Simulation summary

crystal	symmetry	experimental value	theory	remark	result
CuNbO3Cl	P-1	-	r2SCAN+U	-	mean Bader basin volume (Cu) 10.8 Å³; mean Bader basin volume (Nb) 10.0 Å³; mean Bader basin volume (O) 14.5 Å³; mean Bader basin volume (Cl) 22.7 Å³
LiSr2CeSe4	P2/m	-	r2SCAN+rVV10	-	energy above hull 50 meV/atom; cohesive energy 4.69 eV/atom; density 4.73 g/cm³
PtSbTe	Pmn2_1	-	r2SCAN+rVV10	-	states at the Fermi level 0.52 per eV per atom
Na3Sr2NpS6	C2/m	-	r2SCAN+rVV10	-	electron density of states mass 7.7 m_e; effective density of conduction states at 300 K 5.4e+20 per cm³; distance to the next conduction band of its spin 0.00 eV; hole mass 7.9 m_e; hole density of states mass 6.2 m_e; effective density of valence states at 300 K 3.9e+20 per cm³
Mn4ZnInC2	P-6m2	-	DFT (r2SCAN)	-	bulk modulus 140 GPa
Sr2MgNi4Ge3	P-4m2	-	DFT (r2SCAN)	-	unscreened plasma energy of free electrons 4.11 eV; least unscreened plasma energy over polarisations 3.38 eV; lowest plasmon 14.00 eV; plasmonic quality −ε1/ε2 at 633 nm 0.54; sunlight absorbed by an opaque piece 39 %; daylight through a 10 nm film 39 %
Y3GaN2	P6_3/mmc	-	DFT (r2SCAN)	-	mean Bader basin volume (Y) 14.6 Å³; mean Bader basin volume (Ga) 31.5 Å³; mean Bader basin volume (N) 16.4 Å³
ZrAl4C4	P-3m1	-	DFT (r2SCAN)	metallic, and in good metals electrons carry most of the heat	electronic thermal conductivity by Wiedemann Franz at 300 K 7.7 W/(m K); bulk over shear modulus 1.42; longitudinal sound speed 9.64 km/s; transverse sound speed 5.81 km/s; mean sound speed 6.42 km/s; Debye temperature 840 K; minimum lattice thermal conductivity 2.3 W/(m K)
LaFe5As3	Cmcm	-	DFT (r2SCAN)	-	formation energy -0.40 eV per atom
γ-Na2MoO4	-	Na2MoO4 (Fd-3m): optical gap = 4.57 eV (absorption edge from [F(R)hv]^2 plot, UV-Vis diffuse reflectance)	DFT (r2SCAN)	-	computed least direct gap 4.59 eV
C15H13ClN2O2	P-1	-	r2SCAN+rVV10	-	mean Bader charge (C) 0.20 e; mean Bader charge (H) 0.10 e; mean Bader charge (O) -1.20 e; mean Bader charge (N) -0.83 e; mean Bader charge (Cl) -0.25 e
Tl2CdSiSe4	I-42m	-	hybrid DFT (HSE06)	-	computed band gap 1.26 eV